rev-vdW-DF2 gives 1T-hafnium ditelluride a net spin moment of 0.00 μB/atom.

HSEsol predicts that Rh2WO6 (space group P42/mnm) has a net spin moment of 0.00 μB/atom.